methylated amorphous SiO2 (a model of SiOCH), with 2.8 Si-CH3 and 1.4 OH per nm², reaction O-H* + HfCp2Me2 → O-Hf(C5H5)Me2* + CpH (HfCp2Me2 = bis(cyclopentadienyl)dimethylhafnium), 1.45 nm² cell, gas at 10 Pa
functional: transition-state theory on ωB97M-V//r2SCAN+rVV10
remark: r2SCAN+rVV10 missed its lab check on sticking probabilities; one patch of a glass that a learned potential made; the slab may have a lower form; with estimated vibrations
log10 of the net rate per site in s⁻¹ at 150 °C, for this reaction in the absence of competing ones: -9.3
log10 of the net rate per site in s⁻¹ at 250 °C, for this reaction in the absence of competing ones: -8.1
log10 of the net rate per site in s⁻¹ at 350 °C, for this reaction in the absence of competing ones: -7.2
log10 of the net rate per site in s⁻¹ at 450 °C, for this reaction in the absence of competing ones: -6.6